trigonal Co3MnSi6 in P-3m1, No. 164, neutral Mn-site vacancy (V_Mn) by r2SCAN => net magnetic moment of the vacancy supercell relative to the pristine supercell 0.00 Bohr magnetons
rhombohedral TbCeSe3 in R3c, No. 161, neutral Tb-site vacancy (V_Tb) by r2SCAN (remark: 4f moments left out) => net magnetic moment of the vacancy supercell relative to the pristine supercell 0.18 Bohr magnetons
trigonal Al5Mg3BiLa12Se27 in P3, No. 143, neutral Se-site vacancy (V_Se) by r2SCAN => net magnetic moment of the vacancy supercell relative to the pristine supercell 0.00 Bohr magnetons
Gd12Al12O35 in Pm, neutral Gd vacancy by r2SCAN => net magnetic moment of the vacancy supercell relative to the pristine supercell 6 Bohr magnetons
tetragonal W2AcTlO8 in I-4, No. 82, neutral Tl-site vacancy (V_Tl) by r2SCAN => net magnetic moment of the vacancy supercell relative to the pristine supercell 0.00 Bohr magnetons
tetragonal Ga4ZnNi4Co3 in P4/mmm, No. 123, neutral Co-site vacancy (V_Co) by r2SCAN => net magnetic moment of the vacancy supercell relative to the pristine supercell -1.85 Bohr magnetons
hexagonal CuNaTe in P6_3/mmc, No. 194, neutral Cu-site vacancy (V_Cu) by r²SCAN+rVV10 => net magnetic moment of the vacancy supercell relative to the pristine supercell 0.00 Bohr magnetons
Ta3SiTe6 in Pnma, neutral Te vacancy by r²SCAN+rVV10 => net magnetic moment of the vacancy supercell relative to the pristine supercell 0.00 Bohr magnetons
orthorhombic Mo3TaSe2S6 in Pmm2, No. 25, neutral Se-site vacancy (V_Se) by r²SCAN+rVV10 => net magnetic moment of the vacancy supercell relative to the pristine supercell 0.00 Bohr magnetons
rhombohedral NiThB2O6 in R-3, No. 148, neutral O-site vacancy (V_O) by r²SCAN+U => net magnetic moment of the vacancy supercell relative to the pristine supercell 0.00 Bohr magnetons
triclinic Mn8Ca6Na2H3Si15BO45 in P1, No. 1, neutral Si-site vacancy (V_Si) by r²SCAN+U => net magnetic moment of the vacancy supercell relative to the pristine supercell 2 Bohr magnetons
orthorhombic ZrU3N4 in Cmmm, No. 65, neutral N-site vacancy (V_N) by r2SCAN => net magnetic moment of the vacancy supercell relative to the pristine supercell 0.86 Bohr magnetons
orthorhombic Al2MnGeN4 in Pmn2_1, No. 31, neutral N-site vacancy (V_N) by r2SCAN => net magnetic moment of the vacancy supercell relative to the pristine supercell 1 Bohr magnetons
orthorhombic Co2ReWB2 in Pmn2_1, No. 31, neutral Co-site vacancy (V_Co) by r2SCAN => net magnetic moment of the vacancy supercell relative to the pristine supercell 0.00 Bohr magnetons
rock-salt cadmium(II) sulfide, neutral Cd-site vacancy (V_Cd) by r²SCAN+rVV10 => net magnetic moment of the vacancy supercell relative to the pristine supercell 0.00 Bohr magnetons
Y2Hf2N3 in C2/m, neutral N vacancy by r2SCAN => net magnetic moment of the vacancy supercell relative to the pristine supercell 0.00 Bohr magnetons